Crystal & Space group & Case & Method & Mean distance from Co to its 8 nearest neighbours [Å] & Mean distance from Ir to its 8 nearest neighbours [Å] \\
\hline
intermetallic Ti$_{8}$CoIr & P2$_{1}$/m, #11 & 2:2 superlattice & r²SCAN & 2.575 & 2.667 \\